Calculated properties

Q: What does r2SCAN+rVV10 give for AuCl2 in P-1?
A: The electron band mass is 1.20 m₀.